Q: What does transition-state theory on ωB97M-V//r²SCAN+rVV10 give for the reaction O-H* + O-SiI3* → (O)2SiI2* + HI (later ligand exchange; following O-H* + SiI4 → O-SiI3* + HI; the grafted Si is bonded to one O of the surface) on amorphous SiO2 with 4.1 OH per nm² (1.45 nm² cell) (remark: r2SCAN+rVV10 missed its lab check on barriers; one patch of a glass that a learned potential made)?
A: The log10 of k in 1/s for the activated step at a temperature of 100 °C is -5.9, the log10 of k in 1/s for the activated step at a temperature of 200 °C is -2.2, the log10 of k in 1/s for the activated step at a temperature of 300 °C is 0.2 and the log10 of k in 1/s for the activated step at a temperature of 400 °C is 1.9.